## InSb (F-43m) with Hg on 3.12% of the In sites (4.5×10²⁰ cm⁻³), periodic array of neutral dopants, at the undoped r2SCAN+rVV10 lattice, no spin-orbit coupling
LAK on r2SCAN geometries results
remark: the same calculation in HSE06 missed its lab check
rise of the absorption edge: 0.326 eV
optical effective mass of the holes: 0.378 m_e
unscreened plasma energy: 1.28 eV

## Sn-doped GaSb (F-43m, 2.7×10²⁰ cm⁻³, 1.56% of Ga sites substituted), ordered neutral dopants, r2SCAN+rVV10 lattice parameters of the pristine host, spin-orbit coupling neglected
r²SCAN results
remark: the same calculation in HSE06 missed its lab check; the sampled k-points may miss some valleys
rise of the absorption edge (undoped host with as many electrons in jellium): 0.454 eV
optical effective mass (undoped host with as many electrons in jellium): 0.152 m_e
unscreened plasma energy (undoped host with as many electrons in jellium): 1.58 eV

## F-43m InP with [Hg_In] = 1.2×10²¹ cm⁻³ (6.25% of In sites), ordered neutral dopants, r2SCAN+rVV10 lattice parameters of the pristine host, spin-orbit coupling neglected
r²SCAN results
remark: the same calculation in HSE06 missed its lab check
rise of the absorption edge (undoped host with as many holes in rigid bands): 0.519 eV
optical effective mass (undoped host with as many holes in rigid bands): 0.540 m_e
unscreened plasma energy (undoped host with as many holes in rigid bands): 1.77 eV

## SnO2 (P42/mnm) heavily doped with I to 1.1×10²¹ cm⁻³ (2.08% substitution of O), q = 0 dopants in a periodic supercell, undoped-host r2SCAN lattice parameters, site symmetry C_s, scalar-relativistic
TASK on r2SCAN geometries results
remark: the same calculation in HSE06 missed its lab check; another form is close in energy, and other methods may prefer it
rise of the absorption edge (undoped host with as many electrons in rigid bands): 1.405 eV
optical effective mass (undoped host with as many electrons in rigid bands): 0.414 m_e
unscreened plasma energy (undoped host with as many electrons in rigid bands): 1.96 eV

## R3m InGaZnO4 with 11.1% of the Zn atoms replaced by As (1.4×10²¹ cm⁻³), crystal with Ga and Zn in separate layers, ordered array of neutral dopants, lattice fixed at undoped r2SCAN, site symmetry 1, no SOC
HSE06 on r2SCAN geometries results
remark: this method missed its lab check; another form is close in energy, and other methods may prefer it
rise of the absorption edge (undoped host with as many electrons in rigid bands): 1.341 eV
optical effective mass (undoped host with as many electrons in rigid bands): 0.455 m_e
unscreened plasma energy (undoped host with as many electrons in rigid bands): 2.03 eV

## S-doped GaSb (F-43m, 5.5×10²⁰ cm⁻³, 3.12% of Sb sites substituted), ordered neutral dopants, r2SCAN+rVV10 lattice parameters of the pristine host, spin-orbit coupling neglected
LAK on r2SCAN geometries results
remark: the same calculation in HSE06 missed its lab check
rise of the absorption edge (undoped host with as many electrons in rigid bands): 0.501 eV
optical effective mass (undoped host with as many electrons in rigid bands): 0.178 m_e
unscreened plasma energy (undoped host with as many electrons in rigid bands): 2.06 eV

## Be-substituted GaAlAs2 (P-4m2, 12.5% of the Al sublattice, dopant concentration 1.4×10²¹ cm⁻³), long-range-ordered alloy, regularly spaced neutral dopants, constrained to the pristine r2SCAN cell, no SO coupling
LAK on r2SCAN geometries results
remark: the same calculation in HSE06 missed its lab check
rise of the absorption edge: 0.267 eV
optical effective mass of the holes: 0.520 m_e
unscreened plasma energy: 1.90 eV